Computed values

Q: What does DFT-HSE06 give for Si3NbC2N2 (R3m)?
A: The DOS near E_F (about ±0.2 eV) is 0.184 states/eV per atom.

Q: What does LAK give for Pt4RuTa (F-43m) (remark: doubtful: it includes the strain energy of another functional's geometry)?
A: The formation energy is -0.10 eV atom⁻¹.

Task: estimate the PBEsol+D3 result for In7N3Sb2As2 (P1) (remark: doubtful: it includes the strain energy of another functional's geometry).
Answer: formation energy -0.04 eV atom⁻¹

Task: estimate the r²SCAN+D3(BJ) result for C6H9N3S2 (P21) (+2.4% (001) biaxial strain).
Answer: longest S–neighbour distance in the first coordination sphere 1.678 angstrom and (001) out-of-plane strain -0.331 %

Q: What does DFT-HSE06 give for L12 Fe3Ge (uniaxial [001] strain of +2%)?
A: The theoretical VBM–CBM gap is 0.00 eV.

Task: estimate the r²SCAN+SOC result for Ni2GeS4 (Fd-3m) (-3% biaxial strain in the (001) plane).
Answer: DOS near E_F (about ±0.4 eV) 0.663 states/eV per atom and mean in-plane stress σ_∥ (positive = tensile) -0.398 GPa

Task: estimate the PET-OMat-S (machine-learned potential) result for HfSiGe2 (Amm2).
Answer: volume 21.9 Å³ per atom

Q: What does DFT-PBEsol give for Cu2AgSbTe4 (I-42m)?
A: The bulk modulus B is 54 GPa.